C<sub>16</sub>H<sub>20</sub>S<sub>2</sub>Si<sub>2</sub> (P2<sub>1</sub>/c) / r2SCAN+rVV10 / elastic constant (C44) 6.0 GPa / elastic constant (C55) 7.6 GPa / elastic constant (C66) 9.7 GPa / elastic constant (C15) -5.8 GPa / elastic constant (C25) 0.5 GPa / elastic constant (C35) 1.3 GPa